First-principles data

DFT (LDA) gives a (001)-oriented surface of cerium titanium germanide (CeTiGe) [No. 129] (15.5 Å thick film) an E_vac − E_F of 2.6 eV.

HSE12s predicts that HfZr2AlC [Cmc21] has a density of electronic states g(E) within roughly 0.4 eV on either side of the Fermi level of 0.490 states/eV per atom.

DFT-r2SCAN predicts that a neutral missing cobalt atom (next to 4 Co and 8 Cu) in Co-Ni-Cu compound CoNiCu [No. 99] (54-atom simulation cell) has an average outward displacement of the defect's nearest neighbors of -0.016 angstrom and a largest displacement magnitude among host-lattice atoms of 0.037 angstrom.

SCAN0 gives Cd4AsSe2I [No. 82] a calculated VBM–CBM gap of 2.1 eV.

DFT-r2SCAN gives gallium on the boron site (site 2 of 3) in AlB5N6 [No. 5] (1 of 20 replaced) an energy of substitution of 2.5 eV.

OFR2 gives carbon on the oxygen site (site 3 of 4) in lanthanum aluminum oxide (La4Al3O10) [No. 139] (C doping level: 5%) a density of electronic states g(E) within roughly 0.4 eV on either side of the Fermi level of 0.027 states/eV per atom.

GFN1-xTB (tight binding) gives a neutral zirconium self-interstitial in zirconium sulfide (Zr2S3) [No. 163] (40-atom simulation cell) a density of electronic states g(E) within roughly 0.4 eV on either side of the Fermi level of 2.239 states/eV per atom.

DFT (LDA) gives cadmium on the gold site in Pd-Au compound Pd2Au [No. 139] (1 of 9 replaced) (remark: doubtful: it includes the strain energy of another functional's geometry) an energy of substitution of -1.1 eV.